{"compound": "Y6C2N", "space_group": "C2/m", "system": "neutral missing carbon atom (v_C), 36-atom cell", "method": "LDA", "remark": "doubtful: the average over energy may be far from the value at the Fermi level itself, and can even change the other way", "density of states within about 0.4 eV of the Fermi level [states/eV per atom]": 0.892}
{"compound": "CaMgCu", "space_group": "P31m", "method": "LDA", "density of states within about 0.4 eV of the Fermi level [states/eV per atom]": 0.613}
{"compound": "Pt5PbP", "space_group": "P4/mmm", "method": "PBEsol", "density of states within about 0.4 eV of the Fermi level [states/eV per atom]": 0.379}
{"compound": "Au2Sn3", "space_group": "R-3c", "method": "HSE06", "density of states within about 0.4 eV of the Fermi level [states/eV per atom]": 0.373}
{"compound": "MgNb2Ir3", "space_group": "P4/mmm", "system": "neutral iridium-on-magnesium antisite defect (Ir_Mg), 24-atom cell", "method": "r2SCAN", "density of states within about 0.4 eV of the Fermi level [states/eV per atom]": 0.877}
{"compound": "Ta2Mo3S5Se5", "space_group": "P1", "system": "molybdenum-site chromium (Cr_Mo) (next to 4 S and 2 Se), 1 in 6", "method": "r2SCAN+rVV10", "density of states within about 0.4 eV of the Fermi level [states/eV per atom]": 0.375}
{"compound": "KNa2NiO2", "space_group": "I4/mmm", "system": "neutral Ni vacancy, 30-atom cell", "method": "r2SCAN+rVV10", "density of states within about 0.4 eV of the Fermi level [states/eV per atom]": 0.198, "spin polarisation near the Fermi level [%]": -99.01, "net spin moment of the cell [μB]": 5, "largest spin moment on one atom [μB]": 0.951}
{"compound": "TaMo3Se8", "space_group": "P-6m2", "system": "selenium-site tellurium (Te_Se) (site 4 of 4), 1 in 24", "method": "LDA", "density of states within about 0.4 eV of the Fermi level [states/eV per atom]": 0.224}
{"compound": "SrIn4Ga3", "space_group": "P4/mmm", "system": "neutral missing strontium atom (v_Sr), 32-atom cell", "method": "r2SCAN", "density of states within about 0.4 eV of the Fermi level [states/eV per atom]": 0.311}
{"compound": "Co6Ni3Cu", "space_group": "Amm2", "system": "neutral Ni vacancy (next to 8 Co, 2 Cu and 2 Ni), 30-atom cell", "method": "r2SCAN+rVV10", "density of states within about 0.4 eV of the Fermi level [states/eV per atom]": 0.772, "spin polarisation near the Fermi level [%]": -64.52, "net spin moment of the cell [μB]": 39.48, "largest spin moment on one atom [μB]": 2.035}
{"compound": "CaLa3In12", "space_group": "P4/mmm", "system": "neutral interstitial indium (In_i), 32-atom cell", "method": "SOGGA", "density of states within about 0.4 eV of the Fermi level [states/eV per atom]": 0.491}
{"compound": "Sr2Pt4PdGa3", "space_group": "P-4m2", "system": "gallium-site cadmium (Cd_Ga) (8-fold site), 1 in 12", "method": "r2SCAN-L", "density of states within about 0.4 eV of the Fermi level [states/eV per atom]": 0.419}
{"compound": "Hf3Pd12Ag", "space_group": "P4/mmm", "system": "neutral silver-on-hafnium antisite defect (Ag_Hf) (site 1 of 2), 32-atom cell", "method": "PBEsol", "remark": "doubtful", "density of states within about 0.4 eV of the Fermi level [states/eV per atom]": 0.759}
{"compound": "NbMn4P2 (001)", "space_group": "P42/mnm", "system": "3.6 Å film", "method": "PBEsol", "density of states within about 0.4 eV of the Fermi level [states/eV per atom]": 1.244}
{"compound": "ScFe6Sn6", "space_group": "P6/mmm", "system": "Zn substituting for Sn (site 3 of 3), 1 in 18", "method": "PBEsol", "density of states within about 0.4 eV of the Fermi level [states/eV per atom]": 0.832, "spin polarisation near the Fermi level [%]": -28.07, "net spin moment of the cell [μB]": 34.54, "largest spin moment on one atom [μB]": 2.107}
{"compound": "ordered Zr0.25Ti0.75N", "space_group": "I4/mmm", "method": "r2SCAN", "density of states within about 0.4 eV of the Fermi level [states/eV per atom]": 0.432}